Calculated properties

We ran HSE06 on MgZn₂Se₂Te [#156] and found that its lattice constant a is 4.194 Å and its lattice constant c is 20.66 Å.

When neutral Sᵢ in MgZn₇SSe₇ [#8] (32-atom cell, from the pure elements) is calculated with SevenNet-0 (machine-learned potential), the formation energy is 1.52 eV.

When SrAg₂Bi₂(100) [#129] (7.1 Å film) is calculated with r²SCAN, the surface energy is 0.52 J/m².

When HfNbInC(112̄0) [#164] (6.4 Å film) is calculated with HSE06, the calculated band gap is 0.00 eV.